butanal adsorbed on Si(100)-(2×1), with one H on each dimer atom, coverage 0.85 × 10¹⁴ cm⁻², molecular state by r2SCAN+rVV10 (remark: at best metastable, as a reacted form is lower in r2SCAN+rVV10) => surface deformation energy 0.02 eV, deformation energy of the adsorbate 0.01 eV, interaction energy of the deformed adsorbate and surface -0.38 eV, nonlocal dispersion contribution to the adsorption energy -0.27 eV
non-crystalline In–Ga–Zn oxide with [In]:[Ga]:[Zn] = 3:2:1, O atom (bonded to 2 In, 1 Ga and 1 Zn; 3.23 Å from the defect) at an O vacancy (charge +2; the missing O was bonded to 4 In; nearest metals In at 2.4 Å, In at 2.6 Å, In at 2.6 Å, In at 2.7 Å and Ga at 3.8 Å) by DFT (r2SCAN) (remark: not checked against measurements; a learned potential made the glass; without the cell's charged background, about 0.2 eV higher per unit of positive charge; with the core hole its sign may differ) => initial-state O 1s binding energy relative to the average for oxygen in the defect-free film -0.13 eV, initial-state O 1s core-level binding energy shift relative to the same atom in the defect-free structure 0.15 eV
amorphous InGaZnO4 with 6.9 OH per nm², adsorbed product of the step O-Si(SiCl3)Cl2* + H2O → O-Si(SiCl3)Cl(OH)* + HCl (earlier: Si2Cl6 binds at O-H and loses Cl as HCl; SiCl3 = trichlorosilyl), coverage 0.86 per nm² by r2SCAN on r2SCAN+rVV10 geometries (remark: one small patch, and a learned potential made the glass; the surface is metastable, as it has a lower form; the product may have lower forms) => adsorption-induced vacuum level shift ΔE_vac (relative to the surface without adsorbate) 0.47 eV
α-cristobalite SiO2(101) with 4.9 single silanols per nm², O atom (in C3H9AlNO; bonded to C and Al; accepting an H bond from O) of the adsorbed product of the step O-AlMe(OiPr)* + NH3 → O-Al(NH2)(OiPr)* + CH4 (earlier: AlMe2(OiPr) monomer binds at O-H and loses Me as CH4), coverage 0.61 per nm² by r2SCAN on r2SCAN+rVV10 geometries (remark: the product may have lower forms) => ground-state partial charge on O from Bader analysis -1.38 e, net Bader charge of the core-ionized oxygen atom, core-hole charge included -0.78 e, Bader electron gain ΔN of the adsorbate in response to core ionization (overestimates the transferred charge) 0.12
a free-standing (100) film of 6 cation layers cut from antipolar orthorhombic (Pbca) HfO2, indexed on a 10.0 × 5.2 × 5.0 Å cell, 2×1 cell, bare by HSE06 on r2SCAN+rVV10 geometries (remark: not checked against measurements; the k-mesh can miss a band edge) => ionization energy averaged over both surfaces 8.87 eV, Eea averaged over the two sides 3.43 eV, theoretical band-gap energy (counting any surface states) 5.44 eV
polar Pca2₁ phase of ZrO2 with 3.12 cat.% Ba and compensating vacancies on 1.56% of O sites, coherently strained (111) film, +3% biaxial, disorder represented by one Zr31BaO63 quasirandom cell, single ferroelectric domain, 1-axis long, 3-axis parallel to the fluorite-referenced polarization by DFT (r2SCAN) (remark: not checked against measurements) => elastic stiffness coefficient c11 (Voigt notation) 139 GPa, elastic stiffness coefficient c22 (Voigt notation) 306 GPa, elastic stiffness coefficient c33 (Voigt notation) 312 GPa, elastic stiffness coefficient c23 (Voigt notation) 78 GPa, elastic stiffness coefficient c13 (Voigt notation) 9 GPa, elastic stiffness coefficient c12 (Voigt notation) 31 GPa
grain-boundary Cl in bcc Mo, S3 (111)[1-10] symmetric tilt boundary, solute concentration at the boundary of 1 atom/0.69 nm² by DFT (PBEsol) (remark: the same calculation in r2SCAN missed its lab check) => segregation energy at the most stable site, relative to a substitutional site in bulk Mo (negative = favorable segregation) -1.72 eV
Ru(0001) (clean surface), C atom (in CO; bonded to O, and to Ru of the surface) of the adsorbed product of the step Ni(CO)4 → Ni(CO)3* + CO*, coverage 0.99 × 10¹⁴ cm⁻² by r2SCAN ΔSCF on r2SCAN+rVV10 geometries (remark: not checked against measurements; the product may have lower forms) => XPS chemical shift of C 1s vs. C bonded to O and Ni in the free Ni(CO)4 molecule, corrected by adding the adsorbate-free surface's work function -3.40 eV, initial-state part of the C 1s shift (relative to C bonded to O and Ni in gaseous Ni(CO)4, after adding the adsorbate-free surface's work function) -0.27 eV, final-state (screening) part of the C 1s shift (relative to C bonded to O and Ni in gaseous Ni(CO)4, after adding the adsorbate-free surface's work function) -3.13 eV
single copper adatom on two pseudomorphic layers of Co on Cu(100) by transition-state theory on PBEsol (remark: not checked against measurements; the added element's arrangement is assumed; the prefactor is assumed, and may be tenfold off) => exchange rate per path with a surface atom at 25 °C 1.7e-05 s⁻¹, exchange rate per path with a surface atom at 100 °C 0.049 s⁻¹, exchange rate per path with a surface atom at 250 °C 440 s⁻¹, exchange rate per path with a surface atom at 400 °C 69000 s⁻¹
alpha-Al2O3, carbon atom occupying an aluminum lattice site, charge +2, spin 1/2, about C1 symmetry, nucleus: Al with 6 O at 1.83 to 1.97 Å, 1.86 Å from the atom with the most spin by hybrid DFT (HSE06) (remark: the isotropic part lacks core polarization) => a_iso(²⁷Al) -26.1 MHz, ²⁷Al anisotropic hyperfine constant b (A∥ = a + 2b) 1.16 MHz
hydrogenated amorphous silicon carbonitride (SiCN:H) with 39% H (modelled as Si36N22C28H54), reaction Si-N + HBr → Si-Br + H-N of one molecule with one Si-N bond, at one 1.76 Å bond picked for a low transition state, with the attacked Si bonded to 1 H, 1 N and 2 C, and the leaving N to 3 Si at angles of 112° and 128° to the bond by rev-vdW-DF2 on r2SCAN+rVV10 geometries (remark: barely checked against measurements; the glass is a bond-switching model; probably about 0.2 eV too low, to judge by coupled cluster on molecules; a higher saddle may lie on the way) => energy of the activated complex relative to the free gas and the bare glass 0.15 eV
fluorite NiSi2(111) slab with 8.0 F atoms per nm² placed at random on its Si-terminated surface and then annealed, 2 samples averaged, outermost atomic plane 0.78 Å from the next (Ni) plane at cleavage, simulation cell area 151 Å² by DFT (r2SCAN) (remark: not checked against measurements) => k∥-conserving fraction of electron reflection 0.69, share of reflected electrons that change band 0.33
free-standing (001) slab of polar orthorhombic (Pca21) ZrO2 with 6 cation layers, c as the polar axis, each termination takes up 2 HCl per cell of area 27 Å², terminations named for their as-cleaved polarity by one-shot HSE06 on r2SCAN+rVV10 orbitals and geometries (remark: not checked against measurements) => parent bulk phase energy with the monoclinic (P21/c) bulk set to zero 62.4 meV per cation